According to r2SCAN, Ge3Si2C3 (Fmm2) has a V/N of 13 Å3/atom.

According to rVV10, bismuth selenochloride (BiSeCl) (P63mc) has a V/N of 30 Å3/atom.

At the PBEsol level, Zn4SSe2Te (I-4) shows a V/N of 23 Å3/atom.

According to LDA, CaCdAg4 (F-43m) has a V/N of 19 Å3/atom.

According to PBEsol, B2NP (Pmc21) ((100) biaxial strain, ε = -3.6%) has a V/N of 8 Å3/atom.

At the PBEsol level, TiCuZn (P4mm) shows a V/N of 14 Å3/atom.

At the r2SCAN-L level, stannite Zn2CuInS4 (I-42m) shows a V/N of 20 Å3/atom.

According to PBEsol, V4W (R-3m) (external pressure of 12 GPa) has a V/N of 13 Å3/atom.